When cubic BN (F-43m) with C on 1.56% of the N sites (1.3×10²¹ cm⁻³) (periodic array of neutral dopants, at the undoped r2SCAN lattice, site symmetry 3m, no spin-orbit coupling) is calculated with LAK on r2SCAN geometries (remark: not checked against measurements; another form is close in energy, and other methods may prefer it), the calculated mean energy of the minority-spin impurity band in the gap (above the valence band edge) is 0.58 eV, the calculated bottom of the minority-spin impurity band in the gap (above the valence band edge) is 0.30 eV, the calculated top of the minority-spin impurity band in the gap (above the valence band edge) is 0.82 eV, the filling of the minority-spin impurity band in the gap is 0.0 %, the share on C of the minority-spin impurity band in the gap is 25 % and the share on C's neighbors of the minority-spin impurity band in the gap is 20 %.
When 4H-SiC (P63mc) with Mg on 2.78% of the Si sites (1.3×10²¹ cm⁻³) (periodic array of neutral dopants, site beside 4 C (quasi-cubic), at the undoped r2SCAN lattice, site symmetry 3m, no spin-orbit coupling) is calculated with LAK on r2SCAN geometries (remark: not checked against measurements; another form is close in energy, and other methods may prefer it; the valence band edge is ill-defined), the calculated mean energy of the minority-spin impurity band in the gap (above the valence band edge) is 0.54 eV, the calculated bottom of the minority-spin impurity band in the gap (above the valence band edge) is 0.27 eV, the calculated top of the minority-spin impurity band in the gap (above the valence band edge) is 0.77 eV, the filling of the minority-spin impurity band in the gap is 2 %, the share on Mg of the minority-spin impurity band in the gap is 5 % and the share on Mg's neighbors of the minority-spin impurity band in the gap is 47 %.